According to GGA-PBEsol, tetragonal LiReSbBi [I4/mmm] has a crystallographic density Dx of 10.19 g/cm^3, a mean nearest-neighbor separation of 2.860 Å, a lattice parameter a of 4.057 Å, a c of 20.75 Å and an average of the 12 shortest interatomic distances from the Li site of 3.167 Å.
At the GGA-PBE level, monoclinic InAlN2 [Cm] (+1.2% [010] uniaxial strain) shows an orientationally averaged effective hole mass (harmonic average) of 0.420 mₑ, a strain-induced change in total energy of 1.189 meV/atom and a longitudinal stress in uniaxial tension (+) or compression (−) of 2.491 GPa.